Calculated properties

rhombohedral moly disulfide was studied in r²SCAN+D4, where its E_form equals -1.00 eV atom⁻¹. Experimentally, MoS2 (P63/mmc) has a formation enthalpy of -64.96 kcal/mol.

Within DFT (r2SCAN), AlTaO4 in I41md is found to have an E_form of -3.17 eV atom⁻¹.

Ba2MoN2 in P4/nmm, No. 129 was studied in DFT (r2SCAN), where its E_form equals -0.51 eV atom⁻¹.

Within r²SCAN+rVV10, Tl2SnS3 in Pnma is found to have an E_form of -0.47 eV atom⁻¹.

Within DFT (r2SCAN), HgTeS3 in R3c, No. 161 is found to have an E_form of 0.01 eV atom⁻¹.

Within r²SCAN+rVV10, TeS2 (tellurium disulfide) in C2, No. 5 is found to have an E_form of 0.05 eV atom⁻¹.

Within DFT (r2SCAN), Ti5V2FeC8 in I4/mmm is found to have an E_form of -0.62 eV atom⁻¹.

Mg4SnB2 in R-3m, No. 166 was studied in DFT (r2SCAN), where its E_form equals -0.06 eV atom⁻¹.